Calculated properties

crystal & space group & functional & result & lab value \\
\hline
Bi1 Sb2 Se3 Y6 & #12 & r²SCAN+rVV10 & formation energy from the elements -1.67 eV per atom & - \\
ordered Ba0.5Sr0.5PdIn & #164 & DFT (r2SCAN) & lightness in the CIE L*a*b* color space 84; colour parameter a* -5; color parameter b* 21; CIE 1976 a,b chroma 22 & - \\
Ca2 O3 V1 & #164 & r²SCAN+U & magnetic moment per atom 0.00 μB per atom & - \\
I6 Mn1 U1 & #162 & r²SCAN+U+rVV10 & nearest-neighbour bond length d(Mn–I) 2.92 angstrom; nearest-neighbour bond length d(U–I) 3.01 angstrom & - \\
Mg6 Sc1 Y3 & #11 & DFT (r2SCAN) & magnetization 0.021 T; P(EF) 8 % & - \\
Pt3 Si1 & #11 & DFT (r2SCAN) & modulus of elasticity in shear 50.1 GPa; Young's modulus of elasticity 139 GPa; Poisson's ratio ν 0.39; density 17 g/cm3; bulk modulus B 206 GPa; universal anisotropy factor AU 0.94 & Pt3 Si1 (phase not stated): density 17.549 g/cm³ (X-ray) \\
CsTlCo2Br6 & C2/c & r²SCAN+U+rVV10 & Néel temperature 7.7 K; TMF 44 K; Weiss temperature θW -48 K & - \\
Cd1 H6 Ir1 Li1 & #216 & DFT (r2SCAN) & electron DOS effective mass 2.1 m₀; effective density of states in the conduction band at 300 K 7.4e+19 cm^-3; energy difference between the first and second conduction bands 1.52 eV; mh 0.97 m₀; valence-band density-of-states effective mass 5.4 m₀; hole effective density of states (Nv) at 300 K 3.1e+20 cm^-3 & - \\
Bi1 Ga1 Se5 Sr2 & #36 & r²SCAN+rVV10 shifted to the HSE06 gap & n (E ∥ a, λ = 589 nm) 3.19; index of refraction along b at a wavelength of 589 nm 3.08; index of refraction for c-polarized light (589 nm) 3.15 & - \\
Ga2 La1 Ni1 Pt1 & #129 & DFT (r2SCAN) & intraband plasma frequency 4.04 eV; √⟨v_F²⟩ 4.53 ×10⁵ m/s; product of resistivity and mean free path 14.6 ×10⁻¹⁶ Ω m²; smallest intraband plasma frequency 2.54 eV; maximum plasma energy ħω_p 4.62 eV; electrical resistivity times electron mean free path (ρ·λ) for transport along the best axis 11.4 ×10⁻¹⁶ Ω m² & - \\
In6 Mg5 Zn1 & #71 & DFT (r2SCAN) & orbital-resolved DOS at EF for Zn 3d (eV⁻¹ per Zn atom) 0.008; orbital-resolved DOS at EF for In 5s (eV⁻¹ per In atom) 0.10; orbital-resolved DOS at EF for In 5p (eV⁻¹ per In atom) 0.41 & - \\
In5 Ir4 Pt1 & #123 & DFT (r2SCAN) & optical absorption per unit volume of a small spherical particle in water between 400 and 700 nm 18 μm²/μm³; optical absorption per unit volume of a small spherical particle in water between 700 and 1350 nm 6.7 μm²/μm³ & - \\
Cl6 Li1 Rb2 Sc1 & #225 & r²SCAN+rVV10 & formation energy from the elements -2.43 eV per atom & - \\
DyIrGe & Pnma & DFT (r2SCAN) & modulus of elasticity in shear 70.3 GPa; Young's modulus of elasticity 182 GPa; Poisson's ratio ν 0.29; density 12.8 g/cm3; bulk modulus B 147 GPa; universal anisotropy factor AU 0.36 & - \\
C14H14CdN2O5S2 & #15 & r²SCAN+rVV10 & elastic tensor component C11 59.0 GPa; elastic tensor component C12 13.2 GPa; elastic tensor component C13 11.1 GPa; elastic tensor component C22 34.9 GPa; elastic tensor component C23 10.6 GPa; elastic tensor component C33 24.2 GPa & - \\
LaScIn & P4/nmm & DFT (r2SCAN) & La 5d electron count per atom (filled states) 2.1; DOS-weighted average of E − EF over occupied La 5d states -1.18 eV; La 4f electron count per atom (filled states) 0.1; DOS-weighted average of E − EF over occupied La 4f states -0.83 eV; Sc 3d electron count per atom (filled states) 1.7; DOS-weighted average of E − EF over occupied Sc 3d states -1.07 eV & - \\